Relaxed structures from a DFT study of the reaction SiH2Cl2(g) + H* → SiH2Cl* + HCl(g) (exchange with a surface group; the molecule's Si atom gives one of its own H atoms to the leaving group, and takes the surface's) at a surface Si atom on H-covered 4H-SiC(11-20)

They can include metastable forms, forms that only their symmetry keeps from distorting, and reference structures, such as a clean host or a free molecule. Many lattices were held, and may come from another functional. Learned potentials proposed many of the starting structures, and made any amorphous part.

A slab (40 C, 1 Cl, 33 H and 41 Si atoms), relaxed in r2SCAN+rVV10 with the first 32 atoms held:
115
Lattice="10.6518 0 0 0 10.0684 0 0 0 27.5" pbc="T T F"
H 0.185 2.021 6
H 5.511 2.021 6
H 3.736 4.538 6
H 9.062 4.538 6
H 1.59 7.055 6
H 6.916 7.055 6
H 3.365 9.572 6
H 8.691 9.572 6
H 3.172 2.25 6.335
H 8.498 2.25 6.335
H 1.397 4.767 6.335
H 6.723 4.767 6.335
H 3.929 7.284 6.335
H 9.255 7.284 6.335
H 0.379 9.801 6.335
H 5.704 9.801 6.335
Si 2.663 0 7.217
Si 7.989 0 7.217
C 2.663 1.89 7.217
C 7.989 1.89 7.217
Si 0.888 2.517 7.217
Si 6.213 2.517 7.217
C 0.888 4.407 7.217
C 6.213 4.407 7.217
Si 4.438 5.034 7.217
Si 9.764 5.034 7.217
C 4.438 6.924 7.217
C 9.764 6.924 7.217
Si 0.888 7.551 7.217
Si 6.213 7.551 7.217
C 0.888 9.441 7.217
C 6.213 9.441 7.217
Si 5.316 0.004 8.737
Si 10.642 0.004 8.737
C 5.324 1.895 8.742
C 10.65 1.896 8.742
Si 3.555 2.522 8.737
Si 8.88 2.522 8.738
C 3.555 4.403 8.749
C 8.88 4.403 8.744
Si 1.785 5.039 8.739
Si 7.11 5.039 8.737
C 1.777 6.929 8.742
C 7.102 6.93 8.741
Si 3.546 7.555 8.738
Si 8.872 7.557 8.737
C 3.547 9.436 8.743
C 8.872 9.437 8.744
Si 2.658 0.003 10.276
Si 7.982 0.004 10.276
C 2.664 1.897 10.271
C 7.988 1.897 10.272
Si 0.89 2.521 10.276
Si 6.215 2.521 10.275
C 0.893 4.408 10.274
C 6.216 4.407 10.271
Si 4.443 5.038 10.285
Si 9.77 5.039 10.276
C 4.438 6.929 10.274
C 9.765 6.931 10.271
Si 0.886 7.554 10.276
Si 6.211 7.555 10.275
C 0.884 9.441 10.271
C 6.208 9.442 10.271
Si 5.319 0.004 11.809
Si 10.642 0.004 11.806
C 5.322 1.894 11.813
C 10.647 1.894 11.811
Si 3.554 2.521 11.808
Si 8.879 2.526 11.806
C 3.549 4.404 11.835
C 8.877 4.406 11.81
Si 1.78 5.039 11.813
Si 7.109 5.041 11.803
C 1.779 6.927 11.813
C 7.105 6.929 11.807
Si 3.548 7.558 11.807
Si 8.872 7.56 11.805
C 3.549 9.438 11.812
C 8.873 9.441 11.812
Si 2.652 0.009 13.332
Si 7.984 0.018 13.337
C 2.638 1.879 13.306
C 7.972 1.89 13.316
Si 0.888 2.522 13.333
Si 6.223 2.529 13.33
C 0.856 4.386 13.312
C 6.201 4.391 13.305
Si 9.762 5.051 13.335
C 4.462 6.933 13.318
C 9.779 6.922 13.313
Si 0.878 7.562 13.33
Si 6.218 7.563 13.332
C 0.907 9.422 13.306
C 6.24 9.426 13.31
Si 4.453 5.054 13.362
H 3.153 2.224 14.209
H 8.479 2.263 14.216
H 6.721 4.733 14.212
H 1.344 4.751 14.228
H 3.962 7.33 14.212
H 9.271 7.293 14.213
H 0.395 9.768 14.216
H 5.726 9.767 14.22
H 0.204 2.052 14.573
H 5.528 2.067 14.569
H 9.076 4.585 14.574
H 1.567 7.098 14.568
H 6.915 7.091 14.561
H 3.338 9.618 14.573
H 8.672 9.62 14.575
Si 3.707 4.603 15.565
H 3.458 3.203 15.99
H 2.529 5.411 15.971
Cl 5.295 5.286 16.713
